According to LC-ωPBE + transition-state theory with a kT/h prefactor, Ge dangling bond back-bonded to two Ge and one O near the Al$_2$O$_3$/Ge(001) interface (0.3 Å into the Ge from interface 2, the lower (001) face of Ge against Al2O3, total charge 0, reaction: Ge• + H2 → Ge-H + H) (remark: one path at one site in one model; the released atom ends up bonded, not free; an end point may not be fully relaxed; more than one step, with one saddle converged; not checked against measurements) has a log10 k_−1 (k_−1 in s⁻¹, reverse step, ZPE-corrected) at 125 °C of 0.5 and a log10 k_−1 (k_−1 in s⁻¹, reverse step, ZPE-corrected) at 400 °C of 5.8.
According to r²SCAN+rVV10//rev-vdW-DF2, the elementary step CH$_2$C(O)O* + O* → CHC(O)O* + OH* on Mo(321) (remark: the same calculation in rev-vdW-DF2 missed its lab check) has an activation barrier from reactants adsorbed at infinite separation of 1.31 eV.
According to HSE06 on r²SCAN geometries, an O atom (bonded to 1 In, 1 Ga and 2 Zn; 3.08 Å from the defect) at an O vacancy (charge 0; the missing O was bonded to 2 In, 1 Ga and 1 Zn; nearest metals In at 1.8 Å, Zn at 1.9 Å, Ga at 2.2 Å, In at 2.7 Å and Zn at 3.2 Å) in amorphous InGaZnO$_4$ (remark: such values missed their lab check; a learned potential made the glass; the sign means little, as η is near 1) has a ¹⁷O quadrupole coupling C_Q (eQV_zz/h) of 2.25 MHz.
At the HSE06 hybrid DFT level, O vacancy with added F near the amorphous HfO$_2$/amorphous SiO$_2$ interface (z = 1.2 Å into amorphous HfO$_2$, with z = 0 at interface 1) (remark: one site in one model; includes a wider rearrangement of the stack; not checked against measurements) shows a binding energy E$_b$ referenced to an isolated F atom, positive for a bound state, with the defect charge unchanged at +1 of 6.82 eV and a dissociation energy for release of a free F atom, E$_F$ = E$_{CBM}$ of a-HfO$_2$ of 4.96 eV.
According to CCSD(T)//ωB97X-D3(BJ), Cl-atom loss on electron ionization of gaseous SOCl (products: SO⁺ + Cl + 2 e⁻) (remark: not checked against measurements) has a reaction threshold energy from thermochemistry at 0 K of 12.51 eV.
According to r²SCAN-D4/SMD//B3LYP-D4, the aqueous cleavage of the Si-N bond of Si(NH2)-NH at a corner of the cage Si4(NH)6, whose other corners bear H (a cluster model of silicon nitride) by HF with H3O⁺ (3 further explicit waters, etchant at 1 mol/L, its parts already together, an alternative to the lowest path found, associative path) (remark: this method missed its lab check; ωB97M-V's Si-N barriers are far below those from measured etch rates) has a Gibbs energy of activation at 25 °C taken as the largest increase from the reactants or any preceding minimum of 22.6 kJ mol⁻¹.
At the r²SCAN+rVV10 level, SiMe2Cl2 adsorbed on amorphous HfO2 with 6.7 OH per nm² (molecular adsorption, coverage 0.84 nm⁻²) (remark: one small patch, and a learned potential made the glass; at best metastable, as a reacted form is lower in r2SCAN+rVV10; a bond of the surface opens) shows a distortion energy of the surface on adsorption of 1.80 eV, a deformation energy of the adsorbate of 2.90 eV, an E$_{int}$ between the deformed adsorbate and surface of -5.69 eV and a nonlocal dispersion contribution to the adsorption energy of -0.52 eV.
At the ωB97M-V/SMD//B3LYP-D4 level, the aqueous cleavage of the B-O bond of B(OH)2-OSi(OH)3 (a cluster model of borosilicate glass) by HF with HCl (3 additional explicit water molecules, 1 M preassociated etchant, associative pathway) (remark: this method missed its lab check; the change with temperature is unreliable) shows a Gibbs energy of activation at 80 °C taken as the largest increase from the reactants or any preceding minimum of 46.2 kJ mol⁻¹ and a log10 of the Eyring rate constant per bond (s⁻¹) at 80 °C and 1 M preassociated etchant of 6.0.
At the harmonic transition-state theory on optB88-vdW//rev-vdW-DF2 level, TaHI$_4$* + H* → TaI$_4$* + H$_2$* on Al-terminated Al$_3$Ta(110) (remark: the same calculation in rev-vdW-DF2 missed its lab check on barriers) shows a log10 k$_{fwd}$ (s⁻¹ per site, unit coverages) at 200 °C of 1.0, a log10 k$_{fwd}$ (s⁻¹ per site, unit coverages) at 300 °C of 3.1, a log10 k$_{fwd}$ (s⁻¹ per site, unit coverages) at 400 °C of 4.6 and a base-10 logarithm of the per-site reverse rate constant in s⁻¹ at 300 °C and unit coverages of 0.1.
At the detailed balance with unit sticking on optB88-vdW//rev-vdW-DF2 level, adsorbed CH$_2$CHCHCH$_2$ on Ru(10$\bar{1}$1) (remark: the same calculation in rev-vdW-DF2 missed its lab check on binding energies) shows a desorption rate constant at 200 °C, log10(k/s⁻¹) of -8.9, a desorption rate constant at 300 °C, log10(k/s⁻¹) of -4.1 and a desorption rate constant at 400 °C, log10(k/s⁻¹) of -0.8.
At the ωB97X-D3(BJ) level, gaseous GaMe(OH) (name: hydroxo(methyl)gallium) shows a ZPE of 1.322 eV, a harmonic wavenumber of the lowest-frequency vibration of 22 cm-1 and a highest harmonic frequency of 3912 cm-1.
According to scalar-relativistic PBE0, an isolated pair of neutral Cd and Pt atoms (lowest electronic state found, relative to the separate atoms) (remark: not checked against measurements) has a V(r = 0.4 Å) of 8260.6 eV, a V(r = 0.45 Å) of 5737.5 eV, a V(r = 0.5 Å) of 4110.7 eV, a V(r = 0.6 Å) of 2262.0 eV, a V(r = 0.7 Å) of 1297.9 eV and a V(r = 0.8 Å) of 761.4 eV.